Compound & Space group & Method & Formation enthalpy [eV per atom] \\
\hline
Li2SrAsP & No. 107 & vdW-DF-C09 & -0.93 \\